* VRb2O3 in No. 63: r2SCAN+U rigidity modulus 29 GPa, elastic modulus 74 GPa
* AuErGe in No. 186: r2SCAN meta-GGA bulk modulus K 106 GPa